Simulation summary

Compound, System, Theory, Remark, Result
(CH₃)₂NNH₂* + O* → CH₃N(CH₂)NH₂* + OH* over Ru(0001) at an O precoverage of 9.8 per nm², supercell area of 1.02 nm², harmonic transition-state theory on r2SCAN+rVV10//rev-vdW-DF2, "the same calculation in rev-vdW-DF2 missed its lab check on clean surfaces' barriers; may be too fast, as any rise to the separated fragments isn't counted", "log10 of the forward rate coefficient in s⁻¹ per surface site at 200 °C, for unit coverages of the reactants 0.8; log10 of the forward rate coefficient in s⁻¹ per surface site at 300 °C, for unit coverages of the reactants 3.1; log10 of the forward rate coefficient in s⁻¹ per surface site at 400 °C, for unit coverages of the reactants 4.7"
breakdown of CC(O)CHC(O)O already adsorbed on rhodium (100) into OC(O)CHCO* and adsorbed C, -, harmonic transition-state theory on rev-vdW-DF2, this method missed its lab check on barriers, log10 of the forward rate coefficient in s⁻¹ at 200 °C 4.3; log10 of the forward rate coefficient in s⁻¹ at 300 °C 5.9; log10 of the forward rate coefficient in s⁻¹ at 400 °C 7.1; log10 of the backward rate constant in site⁻¹ s⁻¹ at 300 °C and unit coverages -2.5
H abstraction from adsorbed AlH₃(N(CH₃)₃) to give adsorbed AlH₂(N(CH₃)₃) and adsorbed H on Mo(110) with 5.3 I nm⁻² preadsorbed, supercell area of 1.12 nm², harmonic transition-state theory on rev-vdW-DF2, "this method missed its lab check on clean surfaces' barriers; it may split as it lands; may be too fast, as any rise to the separated fragments isn't counted", log10 of the forward rate coefficient in s⁻¹ at 200 °C 11.3; log10 of the forward rate coefficient in s⁻¹ at 300 °C 11.7; log10 of the forward rate coefficient in s⁻¹ at 400 °C 12.0
H₂ dissociation (H₂* → 2 H*) on Ir(211) with 1.8 preadsorbed CH₂CHCH₂ per nm², supercell area of 1.09 nm², harmonic transition-state theory on optB88-vdW//rev-vdW-DF2, the same calculation in rev-vdW-DF2 missed its lab check on clean surfaces' barriers; it may split as it lands; the saddle is mainly another motion than the bond's breaking, log10 of the forward rate coefficient in s⁻¹ at 200 °C 9.4; log10 of the forward rate coefficient in s⁻¹ at 300 °C 9.8; log10 of the forward rate coefficient in s⁻¹ at 400 °C 10.1